Calculated properties

InGaZnO₄ (amorphous, low density, 5.24 g/cm³), Ga atom (bonded to 4 O; 3.69 Å from the defect) at an O vacancy (charge 0; the missing O was bonded to 2 Ga and 1 Zn; nearest metals Ga at 1.5 Å, Ga at 1.6 Å, Zn at 1.9 Å, Zn at 3.1 Å and Ga at 3.7 Å); DFT (r2SCAN) (remark: not checked against measurements; a learned potential made the glass; with the core hole its sign may differ); initial-state Ga 1s binding-energy shift (relative to its element's mean in the defect-free film): -0.32 eV; initial-state Ga 1s binding-energy shift (relative to the same atom without the defect): -0.06 eV